At the DFT-LDA level, the (110) surface of PtAu4Ag (Cmc21) (8.4 Å film) (remark: doubtful: it includes the strain energy of another functional's geometry) shows a surface energy σ of 1.45 J/m^2. According to LDA (VWN), the (110) surface of RhZn (Pm-3m) (18.9 Å film) (remark: doubtful: it includes the strain energy of another functional's geometry) has a surface energy σ of 2.17 J/m^2. At the PET-MAD-S 1.6 (machine-learned potential) level, the (001) surface of Mo5Al3 (I4/mcm) (4.4 Å film) shows a surface energy σ of 2.32 J/m^2. At the HSE level, the (100) surface of In4AlP4Sb (I-4m2) (4.2 Å film) (remark: doubtful: it includes the strain energy of another functional's geometry) shows a surface energy σ of 0.51 J/m^2.